Calculated properties

Within DFT (r2SCAN), the (120) surface of LuFe4Ge2 [Pnnm] is found to have an E_surf of 1.74 J/m2.

Within DFT (r2SCAN), the (101) surface of NaBiF4 [P4/mmm] is found to have an E_surf of 0.35 J/m2.

Within DFT (r2SCAN), hexagonal perovskite Ba5Nb4O15(01-12) surface is found to have an E_surf of 0.88 J/m2.

Within DFT (r2SCAN), tetragonal PrNi2Ge2(001) surface [#139] (no spin) is found to have an E_surf of 1.40 J/m2.

Within r2SCAN+rVV10, CuAu-I ordered InGaAs2(112) surface [#115] is found to have an E_surf of 0.74 J/m2.

tetragonal LiPd4Cd8(100) surface [#139] was studied in DFT (r2SCAN), where its E_surf equals 0.85 J/m2.

Within r2SCAN+rVV10, tetragonal La2ZnBi4(113) surface [#115] is found to have an E_surf of 0.85 J/m2.

tetragonal Fe3Ni12Zn(114) surface [#123] was studied in DFT (r2SCAN), where its E_surf equals 2.20 J/m2.